DFT results

PBE0-D3(BJ)//ωB97X-D3(BJ) predicts that gaseous MoBr(CO)2 (name: bromodicarbonylmolybdenum) (remark: a ground state's spin is unsure) has a ΔE$_{elec}$ (doublet − quartet) of 0.10 eV.
ωB97M-V//ωB97X-D3(BJ) gives gaseous IrBr⁺ (quartet, cation of: iridium monobromide) (remark: the doublet is spin-contaminated, so the true gap may differ much) a ΔE$_{elec}$ (doublet − quartet) of 0.53 eV.
r²SCAN-D4//ωB97X-D3(BJ) predicts that gaseous Co(OAc)2 (name: bis(acetato)cobalt) has a ΔE$_{elec}$ (doublet − quartet) of 0.21 eV.
B2GP-PLYP-D3(BJ)//ωB97X-D3(BJ) predicts that gaseous FeCpMe(CO)⁺ (quartet, cation of: carbonyl(cyclopentadienyl)(methyl)iron) (remark: a ground state's spin is unsure; spin-contaminated) has a ΔE$_{elec}$ (doublet − quartet) of -0.02 eV.
PBE0-D3(BJ)//ωB97X-D3(BJ) gives gaseous RhCl3⁻ (quartet, anion of: rhodium trichloride) (remark: a ground state's spin is unsure) a ΔE$_{elec}$ (doublet − quartet) of 0.12 eV.
r²SCAN-D4//ωB97X-D3(BJ) predicts that gaseous FeF(CO)3 (name: tricarbonylfluoroiron) (remark: a ground state's spin is unsure) has a ΔE$_{elec}$ (doublet − quartet) of -0.13 eV.
PBE0-D3(BJ)//ωB97X-D3(BJ) gives gaseous VO(NH2)⁻ (quartet, anion of: amidooxovanadium) (remark: the doublet is spin-contaminated, so the true gap may differ much) a ΔE$_{elec}$ (doublet − quartet) of 0.45 eV.
ωB97M-V//ωB97X-D3(BJ) gives gaseous IrFCl3 (name: trichlorofluoroiridium) a ΔE$_{elec}$ (doublet − quartet) of 0.44 eV.
B2GP-PLYP-D3(BJ)//ωB97X-D3(BJ) gives gaseous TiCpH⁻ (quartet, anion of: (cyclopentadienyl)hydridotitanium) (remark: the doublet is spin-contaminated, so the true gap may differ much; a ground state's spin is unsure; more diffuse functions might bind the anion more) a ΔE$_{elec}$ (doublet − quartet) of 0.21 eV.
ωB97M-V//ωB97X-D3(BJ) gives gaseous TaHCl (name: chlorohydridotantalum) (remark: the doublet is spin-contaminated, so the true gap may differ much; a ground state's spin is unsure) a ΔE$_{elec}$ (doublet − quartet) of 0.08 eV.
B2GP-PLYP-D3(BJ)//ωB97X-D3(BJ) predicts that gaseous Zr(MeCp) (name: (methylcyclopentadienyl)zirconium) (remark: the doublet is spin-contaminated, so the true gap may differ much; a ground state's spin is unsure; an electronic state is unsure) has a ΔE$_{elec}$ (doublet − quartet) of -0.07 eV.
PBE0-D3(BJ)//ωB97X-D3(BJ) gives gaseous ZrCpBr⁻ (quartet, anion of: bromo(cyclopentadienyl)zirconium) (remark: the doublet is spin-contaminated, so the true gap may differ much; a ground state's spin is unsure) a ΔE$_{elec}$ (doublet − quartet) of 0.24 eV.
B2GP-PLYP-D3(BJ)//ωB97X-D3(BJ) predicts that gaseous MoO(NMe2) (name: (dimethylamido)oxomolybdenum) (remark: the doublet is spin-contaminated, so the true gap may differ much) has a ΔE$_{elec}$ (doublet − quartet) of 0.54 eV.
B2GP-PLYP-D3(BJ)//ωB97X-D3(BJ) predicts that gaseous Ru(O)H (name: hydridooxoruthenium) (remark: the doublet is spin-contaminated, so the true gap may differ much) has a ΔE$_{elec}$ (doublet − quartet) of 0.51 eV.
r²SCAN-D4//ωB97X-D3(BJ) predicts that gaseous TaH⁺ (quartet, cation of: tantalum monohydride) (remark: the doublet is spin-contaminated, so the true gap may differ much) has a ΔE$_{elec}$ (doublet − quartet) of 0.37 eV.
B2GP-PLYP-D3(BJ)//ωB97X-D3(BJ) predicts that gaseous ReOF⁺ (quartet, cation of: fluorooxorhenium) (remark: the doublet is spin-contaminated, so the true gap may differ much) has a ΔE$_{elec}$ (doublet − quartet) of 0.34 eV.
ωB97M-V//ωB97X-D3(BJ) predicts that gaseous Co(MeCp)⁻ (quartet, anion of: (methylcyclopentadienyl)cobalt) (remark: the doublet is spin-contaminated, so the true gap may differ much) has a ΔE$_{elec}$ (doublet − quartet) of 0.15 eV.
ωB97M-V//ωB97X-D3(BJ) gives gaseous Co(SiH3)⁺ (quartet, cation of: (silyl)cobalt) (remark: the doublet is spin-contaminated, so the true gap may differ much) a ΔE$_{elec}$ (doublet − quartet) of 0.26 eV.
PBE0-D3(BJ)//ωB97X-D3(BJ) predicts that gaseous Nb(O)H⁻ (quartet, anion of: hydridooxoniobium) (remark: the doublet is spin-contaminated, so the true gap may differ much; a ground state's spin is unsure) has a ΔE$_{elec}$ (doublet − quartet) of 0.14 eV.
PBE0-D3(BJ)//ωB97X-D3(BJ) predicts that gaseous Nb(NEt2)2 (name: bis(diethylamido)niobium) (remark: the doublet is spin-contaminated, so the true gap may differ much) has a ΔE$_{elec}$ (doublet − quartet) of 0.49 eV.
ωB97M-V//ωB97X-D3(BJ) predicts that gaseous NiCl2(NMe3)⁺ (quartet, in loosely held pieces, cation of: dichloro(trimethylamine)nickel) (remark: the doublet is spin-contaminated, so the true gap may differ much) has a ΔE$_{elec}$ (doublet − quartet) of 0.64 eV.
B2GP-PLYP-D3(BJ)//ωB97X-D3(BJ) predicts that gaseous MoCp2F2⁻ (quartet, rearranged, anion of: bis(cyclopentadienyl)difluoromolybdenum) has a ΔE$_{elec}$ (doublet − quartet) of 0.14 eV.
PBE0-D3(BJ)//ωB97X-D3(BJ) gives gaseous MoCpH⁺ (quartet, cation of: (cyclopentadienyl)hydridomolybdenum) a ΔE$_{elec}$ (doublet − quartet) of 0.24 eV.
PBE0-D3(BJ)//ωB97X-D3(BJ) predicts that gaseous RuCl(NH2)⁺ (quartet, cation of: amidochlororuthenium) (remark: the doublet is spin-contaminated, so the true gap may differ much) has a ΔE$_{elec}$ (doublet − quartet) of 0.35 eV.